DFT results

- bare TiN(100) versus amorphous SiO2 with 4.1 OH per nm², initial uptake of tricarbonyl(1,3-cyclohexadiene)ruthenium after the inhibitor acetic acid (100 Pa; a layer with a one-molecule gap in each cell wherever it stays), precursor at 10 Pa: transition-state theory on r2SCAN+rVV10 (no better than guessing on published processes) (remark: this method missed its lab check on sticking probabilities; first steps on ideal surfaces, not a film's selectivity; one patch of a glass that a learned potential made; the limits are for a further step that takes 1 s or no time; the slab has a lower form; this approach missed its lab check on selectivity; uptake on TiN(100) is rough) lower bound on log₁₀(r_TiN(100)/r_SiO2) at 150 °C -0.1, lower bound on log₁₀(r_TiN(100)/r_SiO2) at 250 °C -3.0, upper-bound log10 uptake-rate ratio TiN(100)/SiO2 at 150 °C 7.0, upper-bound log10 uptake-rate ratio TiN(100)/SiO2 at 250 °C 5.1